DFT results

According to LDA, Sc2BiAlO6 (P-6m2, hexagonal) (under an applied pressure of 16 GPa) has a volume of 11 Å³/atom.